Computed values

Cu$_2$ZnI$_2$Cl$_2$ (Cmm2)
functional: DFT-LDA
reciprocal of the direction-averaged inverse hole effective mass: 0.615 m₀
isotropic shear modulus μ (Hill approximation): 14.43 GPa
VRH Young's modulus: 38.17 GPa
highest phonon frequency at q = 0 for the cell used in the calculation: 278.4 cm^-1
ν$_{VRH}$: 0.323
aggregate compressional wave velocity V$_P$: 3.296 km s⁻¹

MgTi$_3$N (Pm$\bar{3}$m)
functional: HISS+SOC
mean density of states in a window of roughly ±0.2 eV centred on E$_F$: 0.485 states/eV per atom